Computed values

crystal, symmetry, system, experimental value, method, ΔEf [eV/atom]
Sr4ZrTi3O12, I4mm, -, -, r2SCAN, -3.46
Cd3V2O8, Cmce, -, -, HSE06, -1.87
As2OSe2, P-1, -, -, r2SCAN+rVV10, -0.45
NaPtGaO4, Imma, -, -, r2SCAN, -1.48
Cd2ZnS3, Imm2, -, -, r2SCAN+rVV10, -0.84
Ag2CuCoO4, P2/m, -, -, r2SCAN+U, -0.71
Ti2Ni3P3, Pnma, -, -, r2SCAN, -0.98
monoclinic perovskite BiMnO3, C2/c, -, -, r2SCAN, -1.68
La3In2Ga3O12, Ia-3d, -, -, r2SCAN, -2.71
In2SbP, I-42d, -, -, HSE06, -0.26
Cd4TeS3, Pmn21, -, -, HSEsol, -0.69
MgMnP2O7, C2, -, -, r2SCAN+U, -2.67
CaPt3Ge, P4mm, -, -, r2SCAN, -0.84
alpha-Sr3(PO4)2, -, -, formation enthalpy = -985.4 kcal/mol (298 K), r2SCAN, -3.16
LiZn2InS4, I-42m, -, -, r2SCAN+rVV10, -1.04
MgAl2SiN4, Pmn2_1, -, -, HSE06, -1.38
NaCuTe, P4/nmm, -, -, HSE06+D3, -0.65
Sr3Sn5O12, Ia-3d, -, -, r2SCAN, -2.13
GdS2, P2_1/c, -, -, r2SCAN+rVV10, -2.02
Sr3CrSe5, P6_3/mcm, -, -, r2SCAN, -1.72
RbAu4Pb4, P4_2/nmc, -, -, r2SCAN+rVV10, -0.15
CsTbZnO3, Cmcm, -, -, r2SCAN, -2.47
RbScO2, P6_3/mmc, -, -, r2SCANh, -2.95
Pb2La4Cl3, P-3m1, -, -, rev-vdW-DF2, -1.45
Ba4Nb2WO12, R3m, -, -, r2SCANh, -3.11
Sc5SbSe5, Cm, -, -, r2SCAN, -1.77
L21 Cu2TiAl, -, -, -, r2SCAN, -0.34
In2KrSe2, R-3m, non-spin-polarized, -, r2SCAN+rVV10, -0.54
Bi2Sb2Se3, R-3m, -, -, optB86b-vdW, -0.27
BaPd2In3, P6/mmm, -, -, r2SCAN, -0.60
Y2Rh3Ga5, Ibam, -, -, r2SCAN, -0.88
Cu3Mo2O8(OH)2, P-1, -, -, r2SCAN+U, -1.40